DFT results

* amorphous In-Ga-O with In:Ga = 1:1, O atom (bonded to 1 In and 2 Ga; 3.32 Å from the defect) at interstitial H (charge +1; as a hydroxyl; nearest metals In at 2.7 Å, In at 2.7 Å, Ga at 2.8 Å, In at 2.8 Å and In at 2.9 Å): r2SCAN (remark: such values missed their lab check; a learned potential made the glass; includes a lasting rearrangement of the glass) quadrupole coupling C_Q of ¹⁷O 4.48 MHz, field-gradient asymmetry η 0.42
* germanium-I, substitutional S impurity, neutral, defect concentration 1 × 10²⁰ cm⁻³: HSE06 (partly with r2SCAN force constants) + T-matrix and Boltzmann transport (remark: the same calculation in r2SCAN missed its lab check; rough, as its electronic state depends on the k-points; the force constants are rough) lattice thermal conductivity at 300 K (free paths limited by boundaries to 20 nm) 6.88 W/(m K), lattice thermal conductivity at 300 K (free paths limited by boundaries to 100 nm) 12.6 W/(m K), lattice thermal conductivity at 300 K (free paths limited by boundaries to 1000 nm) 19.3 W/(m K)
* one Si atom filling a single Ti vacancy 4.0 Å beneath the Al-terminated (110) facet of Al3Ti, optimized geometry has Si off its nominal site: rev-vdW-DF2 height of Si above the clean surface's top atoms -2.42 Å, displacement of Si from the lattice site 1.61 Å, distance from Si to the nearest Al 2.51 Å, distance from Si to the nearest Ti 2.85 Å, Bader charge of Si -1.58 e, largest displacement of a host atom 1.20 Å
* gaseous TaClBr2⁻, quartet, anion of: dibromochlorotantalum: ωB97X-D3(BJ) harmonic wavenumber (mode 1 of 6 in ascending order) 32 cm-1, harmonic wavenumber (mode 2 of 6 in ascending order) 46 cm-1, harmonic wavenumber (mode 3 of 6 in ascending order) 62 cm-1, harmonic wavenumber (mode 4 of 6 in ascending order) 212 cm-1, harmonic wavenumber (mode 5 of 6 in ascending order) 240 cm-1, harmonic wavenumber (mode 6 of 6 in ascending order) 331 cm-1
* the gas-phase silylation Al(CH3CH(CH3)O)(CH3)2 + SiH4 → Al(CH3CH(CH3)O)(SiH3)(CH3) + CH4: ωB97X-D3(BJ) Al-C distance (reacting bond in the first reactant) 1.95 Å, Al-C Mayer bond order (reacting bond in the first reactant) 1.08, Hirshfeld charge on the Al in the first reactant 0.61 e, H-Si distance (reacting bond in the second reactant) 1.48 Å, H-Si Mayer bond order (reacting bond in the second reactant) 0.96
* oxygen interstitial close to the amorphous HfO2/amorphous In3GaZn2O8 interface, 1.8 Å into the amorphous In3GaZn2O8 from interface 1, bonded to 1 Hf + 1 O at charge +2, bonded to 1 Hf + 2 Zn at charge -2: HSE06 (remark: one site in one model; its depth differs with its charge; this method missed its lab check) isotropic O-17 hyperfine coupling of the atom with the most spin (charge state +2) -44.0 MHz
* gas-phase dissociation SiMe2(NH2)2⁺ → SiMe2(NH2) + NH2⁺: ωB97M-V//ωB97X-D3(BJ) (remark: not checked against measurements) dissociation energy at 0 K 7.38 eV
* In_3/θ-TaN(0001)-Ta (clean surface, Ta-terminated), most stable flat-lying geometry: PBEsol shortest In-In distance within the cluster 2.94 Å, shortest distance to a surface Ta atom 2.87 Å, net Bader charge on the cluster -0.20 e, net Hirshfeld spin moment on the cluster 0.0 μB, adhesion energy against the free cluster frozen in this shape (positive if bound) 7.76 eV
* L10 VRh, r2SCAN-relaxed structure: PBEsol + Boltzmann transport with a constant mean free path (remark: not checked against measurements; the lattice has imaginary phonons at 295 K in one or more functionals) transverse orbital magnetoresistance Δρ/ρ (averaged over three axes, with field times mean free path at 100 T nm) 0.44 %, transverse orbital magnetoresistance Δρ/ρ (averaged over three axes, with field times mean free path at 1000 T nm) 11 %, longitudinal orbital magnetoresistance Δρ/ρ (averaged over three axes, with field times mean free path at 100 T nm) 0.18 %, longitudinal orbital magnetoresistance Δρ/ρ (averaged over three axes, with field times mean free path at 1000 T nm) 5.1 %
* elementary step CO* -> C* + O* on the Mo(321) surface: optB88-vdW//rev-vdW-DF2 (remark: not checked against measurements) reaction energy (each species adsorbed separately) -1.36 eV
* zinc blende gallium(III) arsenide, Na atom occupying a Ga lattice site, q = -2, n_def = 1 × 10²⁰ cm⁻³, no scattering by free carriers: r2SCAN + T-matrix and Boltzmann transport (remark: this method missed its lab check on dopants that give free carriers) mean phonon-defect scattering rate from the mass change alone (0.5 THz) 0.0048 ns⁻¹, mean phonon-defect scattering rate from the mass change alone (1 THz) 0.086 ns⁻¹, mean phonon-defect scattering rate from the mass change alone (1.5 THz) 0.56 ns⁻¹, mean phonon-defect scattering rate from the mass change alone (2 THz) 3.4 ns⁻¹, mean phonon-defect scattering rate from the mass change alone (3 THz) 25 ns⁻¹, mean phonon-defect scattering rate from the mass change alone (4 THz) 5.6 ns⁻¹
* a-InGaZnO (In:Ga:Zn = 3:2:1), In atom (bonded to 5 O; 3.39 Å from the defect) at an O vacancy holding one H (charge +1; as H on metal; the missing O was bonded to 2 In and 2 Ga; nearest metals Ga at 2.1 Å, In at 2.2 Å, In at 2.2 Å, Ga at 2.4 Å and In at 3.5 Å): r2SCAN (remark: such values missed their lab check, which had only other elements; a learned potential made the glass) quadrupole coupling C_Q of ¹¹⁵In 134 MHz, field-gradient asymmetry η 0.88
* carbon (C) [Fd-3m, no. 227], pair made of a substitutional As impurity and an interstitial H atom, lowest-energy configuration for each charge state: DD-r2SCAN (remark: the pair may not be bound) relaxation volume (charge +1, Fermi level at the valence band top) 15.8 Å³, relaxation volume (charge +1, Fermi level at the conduction band bottom) 16.7 Å³, slope of the formation energy with tensile biaxial strain in the (001) plane (charge +1, Fermi level at the valence band top, minimum over orientations) -863 meV/%, slope of the formation energy with tensile biaxial strain in the (001) plane (charge +1, Fermi level at the valence band top, maximum over orientations) -754 meV/%, slope of the formation energy with tensile strain under uniaxial stress along [110] (charge +1, Fermi level at the valence band top, minimum over orientations) -543 meV/%, slope of the formation energy with tensile strain under uniaxial stress along [110] (charge +1, Fermi level at the valence band top, maximum over orientations) -311 meV/%
* the aqueous cleavage of the Si-Sn bond of SiH2(OH)-SnH3 (a cluster model of SiGeSn) by F⁻, 3 further explicit waters, etchant at 1 mol/L, direct path with no adduct: r2SCAN-D4/SMD//B3LYP-D4 (remark: this method missed its lab check; the change with temperature is unreliable; a lower path may exist) log10 of the Eyring rate per bond in s⁻¹ (80 °C, 1 mol/L of etchant) 4.9
* O2 on a free-standing WSe2 monolayer, not dissociated, surface concentration 0.66E14 cm-2: r2SCAN+rVV10 net Bader charge on the adsorbate -0.01 e, vacuum level shift on adsorption -0.01 eV, magnitude of the adsorbate's Hirshfeld spin moment 1.99 μB
* Ca-substituted polar orthorhombic ZrO2 with Ca on 3.12% of cation sites and 1.56% of the O sites vacant to compensate it, Zr31CaO63 SQS (one configuration), (111) film strained biaxially by -1%, collective polarization reversal, o-t-o path: PBEsol (remark: the same calculation in r2SCAN+rVV10 missed its lab check; real films switch at far lower fields) intrinsic coercive field from the path's steepest slope (forward) 7.6 MV/cm, intrinsic coercive field from the path's steepest slope (backward) 6.1 MV/cm
* free-standing 2H-WS2 monolayer with In at the S site: HSE06 (remark: not checked against measurements) formation energy when neutral (from solid In and α-S) 3.41 eV
* the gas-phase reaction MoO2Br2 + SiH3NHSiH3 → MoO2(N(SiH3)2)Br + HBr, second reactant: a molecular model of an imide bridge; surface modeled: silicon nitride: PW6B95-D3(BJ)//ωB97X-D3(BJ) (remark: not checked against measurements) reaction enthalpy at 298 K 31.5 kJ/mol
* α-quartz SiO2 [P3221], interstitial Na: r2SCAN with HSE06 band edges + a polaron self-interaction correction (remark: a lower state may be missing; such peaks were too low in GaN) emission peak if radiative (hole capture at charge 0) 3.46 eV
* bare Ru(0001), reaction HfCl4 → HfCl3* + Cl* at a full inhibitor layer of butanethiol (bound by BuSH → C4H9S* + ½ H2; 5.7 per nm²), less one molecule per cell,, 1.57 nm² cell: optB88-vdW//r2SCAN+rVV10 (remark: not checked against measurements; the top may be a constrained point on the way into the layer) transition-state energy (relative to the separated reactants) 0.06 eV, shift of the transition-state energy by the inhibitor (inhibited less uninhibited surface, each at its best site) 2.30 eV
* otherwise hydrogen-terminated 4H-SiC(000-1) surface with steps one bilayer high, reaction SiF4(g) → SiF3* + F* (dissociative adsorption; SiF3 goes to the C atom and F to the Si atom) at an atom of a step's edge and a top atom bonded to it (bare Si and bare C), A = 2.62 nm² per surface cell: RPBE//r2SCAN+rVV10 (remark: not checked against measurements) reaction energy (from the separated reactants to the product) -2.53 eV
* Ag2ScAl [Fm-3m]: r2SCAN (remark: not checked against measurements) product ρλ of resistivity and mean free path (constant mean free path) 14.1 ×10⁻¹⁶ Ω m²
* HfO2(-111) (monoclinic, hydroxylated, 2.3 terminal OH nm⁻² + 2.3 bridging OH nm⁻²), O atom (in C5MoO5; bonded to C; O-C 1.14 Å; one of 2 alike) of the adsorbed product of the step Mo(CO)6 → Mo(CO)5* + CO, adsorbed at an areal density of 0.76/nm²: r2SCAN ΔSCF on r2SCAN+rVV10 geometries (remark: not checked against measurements; the product may have lower forms) core-level O 1s binding-energy shift (relative to O bonded to C in gaseous hexacarbonylmolybdenum) -1.14 eV, initial-state part of the O 1s shift (relative to O bonded to C in gaseous hexacarbonylmolybdenum) -0.15 eV, final-state (screening) part of the O 1s shift (relative to O bonded to C in gaseous hexacarbonylmolybdenum) -0.99 eV
* isolated neutral Sb–La atom pair, lowest state found, referenced to the free atoms: scalar-relativistic CCSD(T) (remark: not checked against measurements) interaction energy (1.1 Å apart) 217.4 eV, interaction energy (1.2 Å apart) 149.5 eV, interaction energy (1.3 Å apart) 104.6 eV, interaction energy (1.4 Å apart) 73.44 eV, interaction energy (1.5 Å apart) 51.45 eV, interaction energy (1.6 Å apart) 35.62 eV
* bare NiAl (110) substrate, Si atom (bonded to 2 F, and to 2 Ni of the surface) of intact adsorbed SiF2, adsorbed at an areal density of 1.08/nm²: r2SCAN ΔSCF on r2SCAN+rVV10 geometries (remark: not checked against measurements) core-level Si 2p3/2 binding-energy shift (relative to Si bonded to 2 F in gaseous SiF2, after adding the adsorbate-free surface's work function) -4.46 eV, initial-state part of the Si 2p3/2 shift (relative to Si bonded to 2 F in gaseous SiF2, after adding the adsorbate-free surface's work function) 0.14 eV, final-state (screening) part of the Si 2p3/2 shift (relative to Si bonded to 2 F in gaseous SiF2, after adding the adsorbate-free surface's work function) -4.60 eV
* splitting of a free ScCl2Br molecule into neutral ScCl2 and Br fragments: CCSD(T)//ωB97X-D3(BJ) (remark: not checked against measurements) bond dissociation energy at 0 K 4.77 eV
* aluminum (Al) [Fm-3m, no. 225], unsupported (111) film with a thickness of 2.99 nm, made, number of atomic layers: 13, T: 300 K, transport axis: [10-1]: r2SCAN (remark: not checked against measurements) ballistic conductance per width 42.6 G₀/nm, ballistic conductance per cross-sectional area 1.10 ×10¹⁵ S/m², ratio to the bulk's ballistic conductance per area 0.804, ratio to the bulk's conductivity (at the same constant relaxation time) 0.677
* W (110), bare, reaction SiH3(NiPr2) → SiH2(NiPr2)* + H* (SiH3(NiPr2) = (diisopropylamino)silane) at a full inhibitor layer of butanethiol (bound by BuSH → C4H9* + S* + ½ H2; 2.7 per nm²), A = 1.48 nm² per cell: rev-vdW-DF2//r2SCAN+rVV10 (remark: not checked against measurements; a higher saddle may lie on the way; the inhibitors move aside, over an unknown barrier) transition-state energy (relative to the separated reactants) -1.14 eV, activation barrier (from the adsorbed state) 0.05 eV
* gas-phase reaction e + CaH → Ca⁺ + H + 2e: B2GP-PLYP-D3(BJ)//ωB97X-D3(BJ) (remark: not checked against measurements) thermochemical threshold energy at 0 K 7.58 eV
* Be-doped orthorhombic Pbcn Hf0.5Zr0.5O2 with 3.12% of cation sites doped and charge-compensating O vacancies on 1.56% of O sites, zero stress, one Zr16Hf15BeO63 special quasirandom structure (SQS): HSE06 on r2SCAN+rVV10 geometries (remark: not checked against measurements) energy relative to the polar Pca21 phase 30.5 meV per formula unit
* an O vacancy in a stack of amorphous HfO2 between Pt(111) electrodes, 3.7 Å from the electrode's outer plane at interface 2, in the amorphous HfO2, at a site bonded to 4 Hf, 9.9×10¹³ per cm²: HSE06 (remark: one site in one model; includes another atom's leaving its site; includes a wider rearrangement of the stack; another form of the defect shifts it differently; run without spin; only its sign was checked against measurements) shift of the electron barrier (positive if the effective work function rises) -1.03 eV
* gas-phase reaction GeCl3(OiPr) → GeCl3(OH) + propene: r2SCAN-D4//PBE0-D3(BJ) (remark: not checked against measurements) activation enthalpy at 298 K (one step) 201.6 kJ/mol